Computed values

Task: estimate the DFT-r2SCAN result for Ag segregated at the Σ3 (112)[1-10] symmetric tilt grain boundary in fcc Cu (solute concentration at the boundary of 1 atom/0.63 nm²) (remark: not checked against measurements).
Answer: E_seg^FS (substitutional site in bulk Cu → most stable site on either fracture surface, negative = bound) -0.76 eV